Simulation summary

When tetragonal CuI2 [P4/mmm, No. 123] is calculated with GFN1-xTB (tight binding), the volume is 37.2 Å³ per atom.